Task: estimate the RPBE ΔSCF on r2SCAN+rVV10 geometries result for an O atom (in C8H21HfO4; bonded to H, C and Hf) of reacted Hf(OEt)4 (turned into C8H21HfO4 (with H from the slab, on Ru)) on H-covered Ru(0001) (θ = 1 ML, fcc sites) (coverage 0.63 per nm²) (remark: its lab check passed, but had no case like this; other products may be lower).
Answer: E_B(O 1s) (E_F = 0, calibrated to one experimental line) 533.20 eV

Task: estimate the rev-vdW-DF2 result for an ordered monolayer of the carboxylic acid C5H10O2 (R-COOH → RCOO* + ½ H2, R = butyl) on Ir(111) (clean surface) (5.24 molecules per nm², 1 per cell) (remark: this kind of calculation missed its lab check).
Answer: monolayer thickness (top atom of the uncoated surface to top atom of the molecules, excluding H) 7.4 Å

Q: What does DD-PBE0 on HSE06 geometries give for vanadium incorporated on the Zr sublattice in monoclinic ZrO2 (charge 0, spin 1/2, about C1 symmetry, nucleus: Zr with 7 O at 2.07 to 2.28 Å, 3.31 Å from the atom with the most spin)?
A: The integrated spin magnetization in the atom's Voronoi volume is 0.003 electrons.

Task: estimate the HSE06 result for interstitial Pt in wurtzite ZnO [P63mc] (remark: a lower state may be missing; this method missed its lab check on levels).
Answer: zero-phonon energy for hole capture at a centre of charge 0 1.52 eV, structural relaxation energy after a defect of charge 0 captures a hole 0.70 eV, mean phonon energy ħω for hole capture at q = 0 60 meV, lower bound on the Huang–Rhys factor S for hole capture in charge state 0 11.8, classical barrier for nonradiative hole capture in charge state 0 0.24 eV and PL peak position for radiative hole capture by the 0 charge state 0.81 eV

Q: What does RPBE on r2SCAN geometries give for vacancy-assisted Nb migration in tetragonal CuAl2 [I4/mcm, tetragonal] (on Al's site, paired with a vacancy of Al) (remark: the same calculation in r2SCAN missed its lab check)?
A: The activation energy for diffusion with a frozen-in vacancy concentration is 0.70 eV.

Q: What does DD-PBE0 on HSE06 geometries give for the (Fe(Ga) + S(O)) complex in monoclinic Ga2O3 (charge 0, spin 5/2, on the O site with 3 Ga at a mean 1.91 Å and the Ga site with 6 O at a mean 2.00 Å, about C1 symmetry, nucleus: O with 3 Ga at 1.88 to 2.10 Å and 1 Fe at 2.10 Å, 2.1 Å from the atom with the most spin)?
A: The a_iso(¹⁷O) is -10.4 MHz, the axial component of the ¹⁷O hyperfine tensor, (A∥ − A_iso)/2 is -3.14 MHz, the ¹⁷O quadrupole coupling constant is -2.74 MHz and the integrated spin magnetization in the atom's Voronoi volume is 0.084 electrons.

Task: estimate the PBEsol on HSE06 geometries result for a Co(Y) center in cubic Y2O3 [Ia-3, cubic] (charge -2, spin 1, on the Y site with 6 O at a mean 2.28 Å, about C1 symmetry, nucleus: O with 1 Co at 2.01 Å and 3 Y at 2.23 to 2.30 Å, 2.01 Å from the atom with the most spin).
Answer: a_iso(¹⁷O) -5.28 MHz, axial component of the ¹⁷O hyperfine tensor, (A∥ − A_iso)/2 1.93 MHz, ¹⁷O quadrupole coupling constant -2.25 MHz and integrated spin magnetization in the atom's Voronoi volume 0.036 electrons

Task: estimate the RPBE//r2SCAN+rVV10 result for the etch step (*O)Si(OH)3 + H2O(g) + H2O(g) → *OH + H2O(g) + Si(OH)4(g) (H2O breaking the last Si-O back bond, with a second H2O as the proton's relay; once the site has reacted with 2 H2O) on amorphous Si2N2O with 1.7 NH2, 3.4 OH and 3.4 NH per nm² (at the Si that starts bonded to O at 1.62, O at 1.63, O at 1.63 and O at 1.68 Å, whose 1.68 Å bond breaks, 1.18 nm² cell) (remark: not checked against measurements; one patch of a glass that a learned potential made; one site of one small amorphous model; the surface is metastable, as it has a lower form).
Answer: simultaneous adsorption energy of both reactant molecules (below zero when bound) -0.69 eV

Task: estimate the r2SCAN result for AlN (space group P63mc) doped with 1.3×10²¹ cm⁻³ Sn (2.78% of the Al sublattice) (periodic array of neutral dopants, at the undoped r2SCAN lattice, no spin-orbit coupling) (remark: not checked against measurements; the conduction band edge is ill-defined).
Answer: doping-induced shift ΔE of the lowest sublevel of the split CB edge for minority-spin electrons -0.690 eV, spectral weight w of the lowest-lying sublevel of the minority-spin conduction-band edge 54 %, ΔE on doping, 2nd-lowest split CBM level (minority spin) 0.469 eV and share of the conduction-band-edge spectral weight in its second-lowest split component (minority spin) 44 %

Q: What does LAK on r2SCAN geometries give for an O atom (bonded to 3 Zn; to 1 In and 3 Zn without the defect; 2.92 Å from the defect) at an O vacancy with one H 3.5 Å away (charge -1; as H on metal; the missing O was bonded to 1 In and 3 Zn; the metals nearest to the vacant site are In at 1.6 Å, In at 1.8 Å, Zn at 2.0 Å, Zn at 3.6 Å and In at 3.9 Å) in a-InGaZnO4 model prepared by cooling at 270 K/ps (remark: such values missed their lab check; a learned potential made the glass; metals trap two of the electrons, and in HSE06 such forms are almost never as stable as charge +1; includes a lasting rearrangement of the glass)?
A: The nuclear quadrupole coupling constant C_Q of ¹⁷O is 4.30 MHz.

Task: estimate the HSE06 result for the (Cl(C) + Ti(Si)) complex in 4H-SiC [P6_3mc, hexagonal] (4H polytype, charge -1, spin 1, on the quasi-cubic site of C and the quasi-cubic site of Si, about Cs symmetry, nucleus: Cl with 2 Si at 2.22 Å and 1 Ti at 2.37 Å, part of the defect, 2.37 Å from the atom with the most spin) (remark: the isotropic part lacks core polarization; in a test radical the isotropic part was over 25% off the all-electron value).
Answer: smallest-magnitude principal value of the ³⁵Cl hyperfine tensor -2.36 MHz, ³⁵Cl principal hyperfine coupling constant of intermediate magnitude -3.50 MHz and largest-magnitude principal value of the ³⁵Cl hyperfine tensor -4.33 MHz

Q: What does ωB97M-V/SMD//B3LYP-D4 give for the intermediate in the aqueous cleavage of the Si-Si bond of SiH2(SiH3)-SiH3 (a cluster model of silicon) by HF (2 further explicit waters, etchant at 1 mol/L, associative path; at this point: adduct)?
A: The bond order (Wiberg) of the Si–Si linkage to the departing fragment is 0.77, the intrinsic atomic orbital partial charge on the central silicon atom is 0.61 e, the leaving Si atom charge (IAO) is 0.17 e and the Wiberg bond index of the newly formed Si–F bond is 0.35.